MS0 predicts that Cu₄GaGe (C2/m) has a density of states within about 0.4 eV of the Fermi level of 0.221 states/eV per atom.